DFT results

Within LC-ωPBE-D3(BJ)/SMD//B3LYP-D4, the aqueous oxidation of the Si-Si bond of SiH(OH)-SiH2 in the ring SiH(OH)(SiH2)3 (a cluster model of amorphous silicon) by HO2⁻ (reactants plus 3 explicit H2O, etchant conc. 1 M, multistep oxidative route) (remark: this method missed its lab check; the change with temperature is unreliable) is found to have a log10 of the Eyring rate per bond in s⁻¹ (80 °C, 1 mol/L of etchant) of 8.5.
Within r2SCAN+rVV10, the P21/c monoclinic phase of ZrO₂ with La dopants at 6.25% of cation sites and charge-neutralizing O vacancies at 1.56% of sites (epitaxial constraint: polar phase (001), biaxial strain +3%, orientation of lowest energy for this phase, 1 SQS, Zr₃₀La₂O₆₃) is found to have an effective coordination number of La of 6.1, a mean bond length of La of 2.365 Å, an effective coordination number of Zr of 6.5, a mean bond length of Zr of 2.144 Å, an effective coordination number of O of 3.3 and a mean bond length of O of 2.153 Å.
Within rev-vdW-DF2//r2SCAN+rVV10, the reaction C6H18NSi2* + H2O → SiMe3(NHSiMe3) + OH* at a full inhibitor layer of hexamethyldisilazane (bound by SiMe3(NHSiMe3) → Si2C6H18N* + ½ H2; 2.0 per nm²) on bare W(110) (1.48 nm² cell) (remark: r2SCAN+rVV10 missed its lab check on layers' densities and losses; a higher saddle may lie on the way; some of the layer's molecules broke further as it was packed) is found to have a transition-state energy (relative to the separated reactants) of 0.23 eV.
A substitutional Cr impurity at the Si site in beta-Si₃N₄ (space group P6₃/m) (charge -1, spin 3/2, about Cs symmetry, nucleus: Cr with 4 N at 1.89 to 1.91 Å, part of the defect and with the most spin) was studied in HSE06 hybrid DFT, where its net spin on the atom (in its Voronoi cell) equals 2.719 electrons, its net s spin on the atom (in its PAW sphere) equals 0.022 electrons, its net p spin on the atom (in its PAW sphere) equals 0.038 electrons and its net d spin on the atom (in its PAW sphere) equals 2.645 electrons.
In-substituted SiGe (F-43m, Si-site dopant fraction 6.25%, dopant concentration 1.5×10²¹ cm⁻³) (ordered alloy, periodic dopants in charge state q = 0, undoped lattice parameters from r2SCAN, w/o SOC) was studied in LAK on r2SCAN geometries (remark: not checked against measurements), where its Fermi level below the valence band edge (undoped host with as many holes in jellium) equals 0.440 eV.
Within ωB97M-V//PBE0-D3(BJ), the gas-phase reaction GeCl4 + H2S → GeCl3(SH) + HCl (remark: not checked against measurements) is found to have a reaction enthalpy at 298 K of 14.8 kJ/mol, a Gibbs energy of reaction at 298 K and 1 bar of 10 kJ/mol, a Gibbs energy of reaction at 500 K and 1 bar of 7 kJ/mol and a Gibbs energy of reaction at 700 K and 1 bar of 4 kJ/mol.
interfacial Ge in the Cu(111)/N-TiN(111) coincidence interface (N-terminated TiN) (0.66 nm² of interface per solute atom, surface cell ratio 4:3, relative rotation 30°, residual TiN strain -2.4% / -2.4%) was studied in RPBE (remark: not checked against measurements; an idealized interface, with no sites tried inside the TiN), where its segregation energy from a substitutional site in bulk Cu (negative if bound) (most stable site) equals 0.05 eV.
Within r2SCAN+rVV10//rev-vdW-DF2, the reaction CNH* → NH* + C* on Ru(10-15) (remark: the same calculation in rev-vdW-DF2 missed its lab check) is found to have an activation barrier from the adsorbed reactant of 1.11 eV.
the elementary step SiH₃CH₃* → CH₃* + SiH₃* on CoSi(100) with mixed Co/Si termination was studied in r2SCAN+rVV10//rev-vdW-DF2 (remark: the same calculation in rev-vdW-DF2 missed its lab check; it probably has a faster way to split; the slab's lower magnetic state isn't used), where its activation barrier from the adsorbed reactant equals 1.00 eV and its energy of the transition state relative to the gas-phase reactant equals -0.47 eV.
Within ωB97M-V//r2SCAN+rVV10, the reaction O-H* + Ru(EtCp)2 → O-Ru(EtCp)* + EtCpH (Ru(EtCp)2 = bis(ethylcyclopentadienyl)ruthenium) at a full inhibitor layer of pivalic acid (bound by tBuCOOH + OH* → C5H9O2* + H2O; 2.8 per nm²), less one molecule per cell, on amorphous SiO₂ with 4.1 OH/nm² (1.45 nm² surface unit cell) (remark: not checked against measurements; one patch of a glass that a learned potential made; the separated products may be too high; the slab has a lower form) is found to have a reaction energy (from the separated reactants to the separated products) of 1.77 eV.
Within r2SCAN-D4//ωB97X-D3(BJ), the gas-phase dissociative electron attachment e⁻ + MoF(OH) → Mo(OH)⁻ + F (remark: not checked against measurements) is found to have a thermochemical threshold energy at 0 K of 4.90 eV.
the C54 TiSi₂(001) homojunction with 3.4 Cl at./nm² at the interface (close-packed rows parallel across the stack, lowermost layer listed first, axes a, b, c in order of increasing length) was studied in r2SCAN meta-GGA (remark: an idealized interface), where its net Bader charge per area of the Cl equals -2.7 e/nm².
Within HSE06 hybrid DFT, substitutional W in diamond (C) (+1 charge state with 1 unpaired e⁻) (remark: rough, as its electronic state depends on the k-points) is found to have a distance from W to C (the 4 nearest C) of 1.85 Å.
Within rev-vdW-DF2, Al(CH3)3 adsorbed on Al-terminated RuAl(100) precovered with 6.5 CH3 per nm² (1.07 nm² cell) (remark: this method missed its lab check on clean surfaces; it binds differently on the clean surface) is found to have a change in adsorption energy from the clean surface (positive if weaker) of 1.00 eV.
Within transition-state theory on HSE06-D3(BJ)//r2SCAN+rVV10, the reaction Si-H* + MoCl5 → Si-Cl* + MoHCl4 at a full inhibitor layer of butylphosphonic acid (bound by BuPO3H2 + H* → PC4H10O3* + H2; 5.1 per nm²), less one molecule per cell, on dimerized Si(100)-(2×1) surface saturated with one H atom per dimer atom (cell footprint 1.18 nm², gas pressure set to 10 Pa) (remark: not checked against measurements; a structure isn't fully relaxed; from a constrained structure, not a true saddle; its electronic state is in doubt; with estimated vibrations) is found to have a log10 of the net rate per site in s⁻¹, ignoring competing reactions (250 °C) of -13.9, a log10 of the net rate per site in s⁻¹, ignoring competing reactions (400 °C) of -10.9 and a log10 of the net rate per site in s⁻¹, ignoring competing reactions (550 °C) of -9.0.
Within HSE06-D3(BJ) on r2SCAN+rVV10 geometries, one O2 molecule on free-standing monolayer 1H-MoS2 with one S vacancy in the upper face (remark: r2SCAN+rVV10 missed its lab check on the few such cases measured; bonds of the sheet break open; one such state, which may not be the lowest) is found to have an energy relative to the free gas (dissociated and chemisorbed) of -3.34 eV.
gaseous Ta((CH3)3CNH)(N(CH3)2)3(NH2) was studied in ωB97X-D3(BJ), where its dipole moment equals 0.46 D.
the Si(OH)₃-NHSi(OH)₃ + H₃PO₄ reaction in water (Si–N bond breaking, silicon nitride cluster model) (associative pathway, 3 additional explicit waters, etchant concentration 1 mol/L) was studied in r2SCAN-D4/SMD//B3LYP-D4 (remark: this method missed its lab check), where its Gibbs energy of the reactant complex relative to the separated reactants (25 °C) equals 5.0 kJ/mol, its Gibbs energy of the first transition state relative to the separated reactants (Si-O forms, 25 °C) equals 25.7 kJ/mol, its Gibbs energy of the intermediate relative to the separated reactants (adduct, 25 °C) equals 4.5 kJ/mol, its Gibbs energy of the second transition state relative to the separated reactants (Si-N breaks, 25 °C) equals 16.8 kJ/mol and its Gibbs energy of the product complex relative to the separated reactants (25 °C) equals -64.1 kJ/mol.
An In atom (neighbours O at 2.08, 2.09, 2.12, 2.16 and 2.18 Å; nearest metal Zn at 2.94 Å; 5.31 Å from the defect) at an O vacancy (charge +1; the missing O was bonded to 3 In and 1 Zn; nearest metals In at 1.9 Å, Zn at 2.2 Å, In at 2.5 Å, In at 2.8 Å and In at 2.9 Å) in low-density amorphous InGaZnO₄ (5.53 g/cm³) was studied in r2SCAN meta-GGA (remark: not checked against measurements; a learned potential made the glass; this method's Ga and In couplings were 30 to 70% too small in two measured radicals; the isotropic part lacks core polarization; this form is never the stable one in HSE06), where its isotropic ¹¹⁵In hyperfine coupling equals 158 MHz, its principal ¹¹⁵In hyperfine value (smallest in size) equals 154 MHz, its principal ¹¹⁵In hyperfine value (middle in size) equals 155 MHz and its principal ¹¹⁵In hyperfine value (largest in size) equals 165 MHz.
wurtzite Zn0.67Mg0.33O with Ga on 12.5% of the cation sites and compensating vacancies on 6.25% of the cation sites (stress-free, one quasi-random Zn23Mg16Ga6O48 cell) was studied in r2SCAN+rVV10 (remark: this method missed its lab check), where its optical permittivity perpendicular to c equals 3.50 and its optical permittivity along c equals 3.56.
CH₃CH₂C(O)CCHC on the (110) surface of molybdenum was studied in r2SCAN+rVV10//rev-vdW-DF2 (remark: the same calculation in rev-vdW-DF2 missed its lab check), where its formation energy (against CH4(g), H2O(g) and H2(g)) equals 4.39 eV.
Within scalar-relativistic CCSD(T), an isolated pair of neutral B and Al atoms (lowest electronic state found, relative to the separate atoms) (remark: not checked against measurements) is found to have an interaction energy (0.3 Å apart) of 748.0 eV, an interaction energy (0.35 Å apart) of 533.4 eV, an interaction energy (0.4 Å apart) of 385.4 eV, an interaction energy (0.45 Å apart) of 282.3 eV, an interaction energy (0.5 Å apart) of 210.1 eV and an interaction energy (0.6 Å apart) of 122.2 eV.
Within B3LYP-D4/C-PCM, the second transition state in the aqueous cleavage of the Ge-O bond of GeCl2(OH)-OGeH3 (a cluster model of GeO2) by water (3 further explicit waters, in pure water, associative path; at this point: H transfer) is found to have a Ge-O distance (bond to the leaving group) of 1.782 Å and a magnitude of the imaginary frequency of 562 cm-1.
a complex of added H and an O dangling bond (two Al nearest neighbors) in the vicinity of the a-Al₂O₃/single-layer MoS₂ interface (1.7 Å from interface 1 on the amorphous Al₂O₃ side) was studied in HISS (remark: one site in one model; a lower structure may be missing; not checked against measurements), where its binding energy (positive if bound) relative to a free H atom (charge 0 before and after) equals 5.57 eV, its binding energy (positive if bound) relative to a free H atom (Fermi level at the VBM of monolayer MoS2) equals 5.57 eV, its binding energy (positive if bound) relative to a free H atom (Fermi level at mid-gap of monolayer MoS2) equals 4.78 eV and its binding energy (positive if bound) relative to a free H atom (Fermi level at the CBM of monolayer MoS2) equals 3.70 eV.
Within HSE06 on r2SCAN geometries, an O atom (bonded to 2 In and 1 Ga; 3.46 Å from the defect) at interstitial H (charge -1; as a hydroxyl; nearest metals Ga at 2.5 Å, Zn at 2.7 Å, In at 2.7 Å, Zn at 3.1 Å and In at 3.2 Å) in amorphous In-Ga-Zn oxide (In:Ga:Zn = 4:1:1) (remark: such values missed their lab check; a learned potential made the glass; it may ionize in a larger cell; metals trap two of the electrons, and in HSE06 such forms are almost never as stable as charge +1) is found to have a quadrupole coupling C_Q of ¹⁷O of -3.69 MHz.
the gas-phase ion-pair formation e⁻ + AlMe → Al⁺ + CH3⁻ + e⁻ was studied in B2GP-PLYP-D3(BJ)//ωB97X-D3(BJ) (remark: not checked against measurements), where its thermochemical threshold energy at 0 K equals 8.90 eV.
Within r2SCAN meta-GGA, self-trapped holes (a peroxide at charge +2) in amorphous In-Ga oxide (In:Ga = 3:1) (on atoms within a few Å of an O site at the top of the valence band, originally bonded to Ga at 1.81 Å, In at 2.08 Å, In at 2.09 Å, Fermi level at the conduction band minimum, against the perfect film) (remark: a learned potential made the glass; not checked against measurements, and a related check on crystals missed; a single hole may be bound too weakly; one site in one model; the holes would rather be in the valence band) is found to have a formation energy (charge +1) of 1.27 eV.
Within ωB97X-D3(BJ), the abstraction reaction BBr₃ + SiCl₃ → BBr₂ + SiBrCl₃ in the gas phase is found to have a Si-Br distance (new bond in the second product) of 2.18 Å, a Si-Br Mayer bond order (new bond in the second product) of 1.25 and a Hirshfeld charge on the Si in the second product of 0.32 e.
Within r2SCAN meta-GGA, Al on Hf's site next to a vacancy of O in HfZrO4 (space group Pc) (polar orthorhombic phase, Hf and Zr in alternate (001) planes, charge -1, on the O site with 2 Hf at 2.13 to 2.25 Å and 2 Zr at 2.13 to 2.26 Å, atom: Al with 6 O at 1.90 to 2.15 Å, part of the defect) (remark: the vacancy's electrons may be shared out unevenly) is found to have a Bader charge of Al (ground state) of 2.52 e.
Within ωB97M-V//r2SCAN+rVV10, the reaction Al* + 3 F* + Hacnac(g) → Al vacancy + AlF2(acnac)(g) + HF(g) (acnac = 4-iminopent-2-en-2-olate) at a top Al atom (originally bonded to 3 O and 3 F) on surface-fluorinated α-Al₂O₃(0001), 15.3 F nm⁻² (surface unit cell of 1.37 nm²) (remark: r2SCAN+rVV10 missed its lab check on which materials etch) is found to have an overall reaction energy per atom removed of 3.60 eV.
Within PBE0-D3(BJ)//ωB97X-D3(BJ), the gas-phase ion-pair formation e⁻ + Ta(NtBu)(NMe2)3 → Ta(NMe2)3⁺ + NtBu⁻ + e⁻ (remark: not checked against measurements) is found to have a thermochemical threshold energy at 0 K of 10.73 eV.
Within PBE0-D3(BJ)//ωB97X-D3(BJ), the gas-phase dissociative electron attachment e⁻ + CoCl2(PH3) → CoCl(PH3) + Cl⁻ (remark: not checked against measurements) is found to have a thermochemical threshold energy at 0 K of -0.07 eV.